With r²SCAN, we obtain for palladium diffusion by exchange with a vacancy in MoSi2 (molybdenum disilicide) (I4/mmm, No. 139) (occupying the Si lattice site, associated with a missing Si atom) (remark: this method missed its lab check; may not be converged with the cell's size; an upper bound) an activation energy of diffusion at a fixed vacancy concentration of 0.89 eV.
Calculations on the reaction Cl* + H* → HCl(g) (recombinative desorption) at the two atoms of one dimer (Si-Cl and Si-H) on otherwise clean 2×1 Si0.5Ge0.5(001) (2.46 nm² surface cell) with rev-vdW-DF2//r2SCAN+rVV10 (remark: not checked against measurements; one random arrangement of the alloy) yield an energy of reaction to the separated products of 2.55 eV.
Calculations on cleavage through a sheet of Mn on Ru sites in the (0001) plane of Ru (P63/mmc) (3.95 Mn per nm² or 1 per 4 primitive cells of the plane, neutral cell, cut between atomic planes 2.13 Å apart, with Mn on the relaxed surface after cleaving) with r²SCAN (remark: r2SCAN probably overstates the clean faces' magnetism) yield a Bader charge on Mn of 0.67 e, a nearest Mn–Ru separation of 2.712 angstrom, a height h_Mn above the highest host surface atom of 0.17 angstrom and a μ(Mn) of 3.73 μ_B.
With ωB97M-V/SMD//B3LYP-D4, we obtain for the wet-etch step in which HCl in water breaks the Al-N bond of the AlN cluster model AlCl2(H2O)-NH2 (microsolvated by 3 additional H2O, c(preassociated etchant) = 1 mol/L, entering ligand first adds to the metal center) (remark: this method missed its lab check; includes the metal's uptake of water; the metal may hold too few waters) an electronic energy of the reactant complex relative to the isolated reactants of -110.6 kJ/mol, a relative electronic energy of TS1 (Al–Cl bond forming, separated reactants = 0) of -71.1 kJ/mol, an electronic energy of the uncleaved intermediate with a new non-water group attached to the metal, relative to the sum of the isolated reactant energies of -87.9 kJ/mol, a relative electronic energy of transition state 2 (Al-N scission and H transfer, separated reactants as zero) of -19.8 kJ/mol and a ΔE_elec of the product complex vs. separated reactants of -77.4 kJ/mol.
With HSE06 (partly with r2SCAN force constants) + T-matrix and Boltzmann transport, we obtain for interstitial Co in 3C-SiC (F-43m) (charge -1, no free-carrier scattering, 1e20 defects/cm³) (remark: the same calculation in r2SCAN missed its lab check on dopants that give free carriers; the defect's scattering is probably a little low; may not be converged in the phonon mesh) a κ_L (300 K, boundary MFP 20 nm) of 31.6 W/(m·K), a κ_L (300 K, boundary MFP 100 nm) of 70.7 W/(m·K) and a κ_L (300 K, boundary MFP 1000 nm) of 118 W/(m·K).
Calculations on a single Pd adatom on monolayer 1T-PtSe2 with rev-vdW-DF2 (remark: the same calculation in r2SCAN+rVV10 missed its lab check on metal adatoms) yield an E_ads (vs. isolated atom, negative = bound) of -2.457 eV.
With r2SCAN+rVV10//rev-vdW-DF2, we obtain for the reaction SiF4* → SiF3* + F* on Si-terminated Mo3Si(110) precovered with 14.8 Si per nm² (1.35 nm² cell) (remark: the same calculation in rev-vdW-DF2 missed its lab check on clean surfaces' barriers; the layer has a lower arrangement that the search missed) an E_TS − E_IS, with the adsorbed reactant as initial state of 1.27 eV, a transition-state energy referenced to the vapor-phase reactant of 0.97 eV and a ΔΔE_TS (covered − clean, each vs. gas phase) of 0.45 eV.
With rev-vdW-DF2, we obtain for the band of the Si-O stretch of OH bonded to Hf and Si (one mode per cell) at the reacting site after the step O-Hf(C5H5)(OH)2* + H2O → O-Hf(OH)3* + CpH (earlier: HfCp(NMe2)3 binds at O-H and loses NMe2 as HNMe2, then H2O replaces the grafted group's NMe2 with OH, releasing HNMe2 (twice)) on SiO2(101) (α-cristobalite, 4.9 single silanols/nm²) (cell area 1.6 nm²) (remark: such values missed their lab check in r2SCAN+rVV10; the product may have lower forms) a harm. freq. of 864 cm^-1.
With r2SCAN on HSE06 geometries, we obtain for the point defect Fe_{Y} in bixbyite yttria (charge +1, spin 2, on the Y site with 6 O at a mean 2.28 Å, about Ci symmetry, nucleus: O with 1 Fe at 1.94 Å and 3 Y at 2.37 to 2.43 Å, 1.94 Å from the atom with the most spin, mean of 2 alike) an oxygen-17 quadrupole coupling constant (QCC) of -5.10 MHz and a spin density integrated over the atom's Voronoi cell of 0.042 electrons.
With r2SCAN-D4/SMD//B3LYP-D4 with 12 explicit outer waters, we obtain for the conversion of [Hf(OH)4(H2O)2] to [Hf(C7H4O3)(OH)2(H2O)3] in water with uptake of C7H6O3 and release of H2O (ligand, in any protonation state: salicylate) (remark: not checked against measurements, and ωB97M-V/SMD's mean absolute error on binding constants is 2.5 log units) a decimal logarithm of the equilibrium constant K at 25 °C of 5.6.
Calculations on the rearranged defect that replaces one Al with Cl in AuAl (P21/m) (cell with β = 92°) with r2SCAN + defect scattering theory (remark: not checked against measurements; less reliable, as a host atom has left its site; another form has nearly the same energy) yield an isotropic average of the dilute-limit defect resistivity per at.% of 31.4 μΩ cm per at.%, a dilute-limit defect resistivity per at.% for current along a of 42.4 μΩ cm per at.%, a dilute-limit defect resistivity per at.% for current along b of 32.3 μΩ cm per at.% and a dilute-limit defect resistivity per at.% for current along c of 19.4 μΩ cm per at.%.
With harmonic transition-state theory on optB88-vdW//rev-vdW-DF2, we obtain for the reaction SiCl3N(C(CH3)(NCH(CH3)2))(CH(CH3)2)* → iPr-amd* + SiCl3* on Ni/Si-terminated NiSi(010) (axes b < a < c) (iPr-amd: N,N'-diisopropylacetamidinate) (remark: the same calculation in rev-vdW-DF2 missed its lab check on barriers; a lower, chelated state may have been missed; the path may rise further; only an estimate, as no saddle converged) a log10 of the forward rate coefficient in s⁻¹ at 200 °C of 1.7, a log10 of the forward rate coefficient in s⁻¹ at 300 °C of 3.5 and a log10 of the forward rate coefficient in s⁻¹ at 400 °C of 4.8.
Calculations on decohesion at a (111) layer of silver atoms substituting for copper in Cu (copper) (Fm-3m, No. 225) (Ag areal density 9.04 nm⁻², i.e. 1 per 2 in-plane primitive cells, uncharged cell, interlayer spacing 2.06 Å at the cut) with r²SCAN (remark: not checked against measurements) yield a Griffith work of fracture after relaxation (both fracture surfaces together) of 2.42 J m-2.
Calculations on the reaction Ga-O + NH3 → Ga-NH2 + H-O of one molecule with one Ga-O bond in InGaZnO4 (amorphous) (for cleavage of an individual 2 Å Ga–O bond chosen for a low-lying transition state, target Ga bearing 5 O, departing O shared by 2 Ga and 2 In at 93°, 100° and 121° to that bond) with r2SCAN on r2SCAN+rVV10 geometries (remark: barely checked against measurements; a learned potential made the glass; other bonds change too; probably about 0.2 eV too low, to judge by coupled cluster on molecules; the search is unsure in glasses with a metal; includes the molecule's move from another atom, where it may react more easily; the attacked bond doesn't fully break) yield an energy barrier relative to the most stable pre-reaction complex at the bond of 1.14 eV.
With binary-encounter-Bethe (BEB) theory on G0W0 levels//ωB97X-D3(BJ), we obtain for gaseous WBr6 (name: tungsten hexabromide) (remark: not checked against measurements) a Maxwell-averaged electron ionisation rate coefficient ⟨σv⟩ at T_e = 2 eV of 1.2e-15 m³/s, a Maxwell-averaged electron ionisation rate coefficient ⟨σv⟩ at T_e = 3 eV of 9.6e-15 m³/s, a Maxwell-averaged electron ionisation rate coefficient ⟨σv⟩ at T_e = 5 eV of 5.8e-14 m³/s and a Maxwell-averaged electron ionisation rate coefficient ⟨σv⟩ at T_e = 10 eV of 2.7e-13 m³/s.
Calculations on Mn dopant on the In sublattice at the P-core Lomer dislocation (pure edge) in InP (indium(III) phosphide) (F-43m, No. 216) (Burgers vector 1/2⟨110⟩, line along ⟨110⟩, glide plane (001), core structure: 5/7 ring, one defect per 16.7 Å of line) with HSE06 on r2SCAN geometries (remark: not checked against measurements; the crystal between the cell's cores is strongly sheared) yield a thermodynamically stable defect charge state at the core, midgap Fermi level of -1 e, a most stable charge state in the bulk with the Fermi level at mid-gap of -1 e and an ε(0/-1) − E_VBM in the bulk of 0.11 eV.
With r²SCAN, we obtain for an O atom (of a hydroxyl; neighbours Ga at 1.85 Å (which has 4 O), Ga at 2.10 Å (5 O), In at 2.37 Å (5 O); H at 1.014 Å; 1.01 Å from the defect) at interstitial H (charge -1; as a hydroxyl; nearest metals Ga at 2.2 Å, Ga at 2.7 Å, Ga at 2.7 Å, Ga at 2.8 Å and In at 3.0 Å) in non-crystalline In–Ga–Zn oxide with [In]:[Ga]:[Zn] = 1:4:1 (remark: such values missed their lab check; a learned potential made the glass; metals trap two of the electrons, and in HSE06 such forms are almost never as stable as charge +1; includes a lasting rearrangement of the glass) a ¹⁷O C_Q of 4.69 MHz and an electric field gradient asymmetry parameter of 0.59.
With r2SCAN+rVV10, we obtain for BCl3 on the unpassivated, W-terminated (0001) surface of WC (coverage 1.14 per nm², reacted: split into BCl2 (on W) and Cl (on W), 1 B-Cl bond opened) (remark: this method missed its lab check; other products may be lower) a ΔE_ads, reactive, from the gas phase (exothermic < 0) of -3.37 eV.
Calculations on aqueous-phase [V(C6H5O7)(H2O)3] (octahedral, triplet, ligand bound by 1 alcohol O and 2 carboxyl O, protonated at carboxyl O; ligand, in any protonation state: citrate) with ωB97M-V/SMD//B3LYP-D4 with no outer waters yield a Wiberg bond order from V to the ligand's alcohol O of 0.72, a lowest Wiberg bond index (WBI) among the V–carboxyl O bonds of 0.41, a largest Wiberg bond index between V and a carboxyl O of the ligand of 0.46, a V–O_w Wiberg bond index (min) of 0.27 and a highest WBI among the V–H2O bonds of 0.31.
Calculations on the point defect Pb_{As} in alpha-arsenic tritelluride (4i Wyckoff site, 3 Te neighbours, mean distance 2.67 Å, chemical potentials set to the elemental phases) with HSE (remark: not checked against measurements) yield a formation energy ΔE_f with the Fermi level at the center of the bandgap of -0.61 eV, a favoured charge state with the Fermi energy at the middle of the band gap of -1 e and an energy of formation for net charge -1 with the electron chemical potential at the VBM of -0.24 eV.
Calculations on the (0001) facet of ZnS (zinc sulphide) (P63mc, No. 186) (S atom lying 0.81 Å under the outermost atom on one side of a 18.8 Å wurtzite slab, cut with steps in a 7.62 Å × 7.62 Å cell of angle 60°) with r²SCAN (remark: may depend on the slab's thickness) yield a Bader effective charge Q of -0.97 e, a minimum S–Zn separation (smallest of its 2 different values) of 2.272 angstrom and a d_min(S–Zn), higher of 2 distinct values of 2.273 angstrom.
With r²SCAN, we obtain for Cl at the coincidence interface of Ru(0001) with Ta-terminated WC-type TaN(0001) (most stable site, one solute atom per 1.01 nm², matched at 16:13 surface cells, rotated by 13.9°, TaN strained by 2.2% and 2.2%) (remark: an idealized interface, with no sites tried inside the TaN) a nearest Ru neighbor distance of the Cl solute of 2.32 angstrom, a nearest Ta neighbor distance of the Cl solute of 2.52 angstrom, a Bader charge of solute Cl of -0.63 e, a Hirshfeld magnetic moment of the Cl solute of 0.00 μ_B and a Cl solute Voronoi volume of 14.2 Å³.
With r2SCAN on r2SCAN+rVV10 geometries, we obtain for reacted SiMeCl3 (split into CH3Si (on Mo) and 3 × Cl (on Mo)) on bare Mo(110) surface (0.89 nm⁻² coverage) (remark: other products may be lower) a surface work function in the presence of the adsorbate of 4.21 eV.
With LC-ωPBE-D3(BJ)/SMD//B3LYP-D4, we obtain for aqueous-phase Ti–O bond scission via O-attack of NH2OH on the TiO2 model cluster Ti(OH)3-OTi(OH)3 (plus 3 explicit H2O, etchant conc. 1 M, route beginning with attachment of the incoming group to the metal) (remark: this method missed its lab check; includes the metal's uptake of water; the metal may hold too few waters; forms with a further bridge, which can be much lower, were left out) a reactant-complex free energy at 25 °C, referenced to the free reactants of 2.8 kJ/mol, a free energy of TS1 (Ti–O formation with H transfer) relative to the isolated reactants at 25 °C of 10.3 kJ/mol, a relative free energy of the pre-cleavage intermediate carrying a new non-aqua ligand on the metal (25 °C, sum of isolated reactants set to zero) of -6.6 kJ/mol, a ΔG_TS2 relative to the free reactants (Ti-O breaking, T = 25 °C) of 25.6 kJ/mol and a Gibbs energy ΔG of the post-reactive complex relative to the reactants at infinite separation (25 °C) of 12.8 kJ/mol.
With rev-vdW-DF2//r2SCAN+rVV10, we obtain for the reaction Ga(C2H5)3(g) + NH2* → NH(Ga(C2H5)2)* + C2H6(g) (exchange with a surface group; the two bonds swap partners) at a surface Al atom on otherwise bare AlN(10-10) (neighbouring N site occupied by H, cell area 1.23 nm²) (remark: not checked against measurements) an energy of adsorption before reaction, with negative values for bound states of -1.92 eV, an E(separated products) − E(separated reactants) of -1.46 eV, a pre-desorption reaction energy, from separated reactants to adsorbed products of -1.70 eV and a product desorption energy of 0.25 eV.
Calculations on interphase-boundary diffusion of Mn along coincidence-matched Rh(111)/β-Si3N4(0001) (25:3 heterointerface supercell, azimuthal angle 30°, misfit strain of 2% and 2% accommodated in Si3N4) with RPBE (remark: the same calculation in r2SCAN missed its lab check; an idealized interface) yield a ΔE_sub of Mn relative to the most stable Mn state there of 0.00 eV, a relative energy of the substitutional Mn–vacancy pair on Rh sites, referenced to the most stable Mn state there of 0.68 eV and an energy of interstitial or interstitialcy Mn above the most favourable Mn configuration there of 0.68 eV.
With optB88-vdW//rev-vdW-DF2, we obtain for the reaction N2H4* → 2 NH2* on Rh(111) precovered with 3.0 PF3 per nm² (1.01 nm² cell) (remark: not checked against measurements) a reaction energy with each species adsorbed separately of -1.18 eV.
With optB86b-vdW on r2SCAN geometries, we obtain for lanthanum diffusion by exchange with a vacancy in HfC (hafnium monocarbide) (Fm-3m, No. 225) (occupying the Hf lattice site, associated with a missing Hf atom) (remark: the same calculation in r2SCAN missed its lab check; an upper bound; a lower path may be missing) an activation energy of diffusion at a fixed vacancy concentration of 2.37 eV.
With ωB97M-V/C-PCM//B3LYP-D4, we obtain for acid hydrolysis of the Si–N bond in the silicon nitride cluster model Si(OH)3-NHSiH3 by H3O⁺ in aqueous solution (4 additional explicit H₂O, etchant at 1 mol L⁻¹, associative reaction path) (remark: this method missed its lab check; in ωB97M-V/SMD it lies below a neighboring minimum, so is no barrier from that side) a relative Gibbs energy of TS2 (hydrogen transfer, 25 °C, separated reactants as zero) of 20.0 kJ/mol.
Calculations on Al3Zr (zirconium trialuminide) (I4/mmm, No. 139) (D0₂₃ structure) with PBEsol on rescaled r2SCAN geometries (remark: not checked against measurements) yield an area-normalised bulk conductance in the ballistic limit ([110] direction, 300 K) of 0.435 ×10¹⁵ S/m².
With r2SCAN-D4//ωB97X-D3(BJ), we obtain for the reactant complex of the gas-phase ligand exchange RuF5 + Al(C2H5)3 → Ru(C2H5)F4 + Al(C2H5)2F (quartet) (remark: not checked against measurements) a relative enthalpy at 298 K (vs. separated reactants) of -227.6 kJ/mol.
Calculations on a short-circuited Pt(111)/Hf0.5Zr0.5O2(111)/Pt(111) capacitor with the film in the ferroelectric Pca2_1 phase (10 cation layers thick, ordered alloy, fcc Pt strained to match the film, abrupt interfaces, single domain, polarization relative to cubic fluorite) with TASK on r2SCAN+rVV10 geometries (remark: the same calculation in HSE06 missed its lab check; an electrode reconstructed) yield a Φ_n (P pointing away from the interface) of 2.90 eV, an n-type SBH (polarization into the interface) of 2.85 eV, a depth of the valence-band maximum below the electrode Fermi level (P away from the interface) of 2.42 eV and a hole SBH at the interface on the head side of the polarization vector of 2.47 eV.